tetragonal CsHgS (cesium mercury sulfide) (I4/mmm) was studied in DFT (r2SCAN), where its net magnetic moment equals 0.00 μB/atom.
Within r²SCAN+rVV10, tetragonal YBiTe4 (yttrium bismuth telluride) (P4/nmm) is found to have a net magnetic moment of 0.00 μB/atom.
Within DFT (PBEsol), (H3O)LiSO4 (R3) is found to have a net magnetic moment of 0.00 μB/atom.
Within DFT (r2SCAN), orthorhombic MnRuAs (manganese ruthenium arsenide) (Pnma) is found to have a net magnetic moment of 0.00 μB/atom. Measurements on MnRuAs (Fe2P type, P-62m) find a saturation moment per atom of 1.3 μB.
Within DFT (r2SCAN), tetragonal cesium tetrafluoroborate (I4/mcm) is found to have a net magnetic moment of 0.00 μB/atom.
Within DFT (r2SCAN), tetragonal Na2BeTiO4 (sodium beryllium titanium oxide) (I-4) is found to have a net magnetic moment of 0.00 μB/atom.
Cs2AgPdI5 (Pmm2) was studied in r²SCAN+rVV10, where its net magnetic moment equals 0.00 μB/atom.
Within rev-vdW-DF2, PbZrTe (P4/nmm) is found to have a net magnetic moment of 0.00 μB/atom.
Within DFT (r2SCAN), Be2AlCN (R3m) is found to have a net magnetic moment of 0.00 μB/atom.
tetragonal Ba2Ge3AsF2 (P4mm) was studied in DFT (PBEsol), where its net magnetic moment equals 0.00 μB/atom.
Within DFT (PBEsol), AlB2-type TaB2 (P6/mmm) is found to have a net magnetic moment of 0.00 μB/atom.
Within r²SCAN+rVV10, rhombohedral LiHgAs2O6 (R-3) is found to have a net magnetic moment of 0.00 μB/atom.
Al2TaO4(PO4) (I-4) was studied in r²SCAN+rVV10, where its net magnetic moment equals 0.00 μB/atom.
hexagonal In2TaMoS4 (indium tantalum molybdenum sulfide) (P-6m2) was studied in rev-vdW-DF2, where its net magnetic moment equals 0.00 μB/atom.
trigonal K3F2 (potassium fluoride) (P-3m1) was studied in r²SCAN+rVV10, where its net magnetic moment equals 0.00 μB/atom.
orthorhombic Na2(NH2)Br (Cmm2) was studied in HSE06+D3, where its net magnetic moment equals 0.00 μB/atom.